Computed values

| formula | space group | method | result |
|---|---|---|---|
| LaMnF<sub>6</sub> | P2<sub>1</sub>/m, monoclinic | r2SCAN+U | calculated smallest direct gap 1.97 eV |
| Gd<sub>2</sub>UO<sub>6</sub> | Immm, orthorhombic | r2SCAN | shear modulus μ 66 GPa; E-modulus 179 GPa |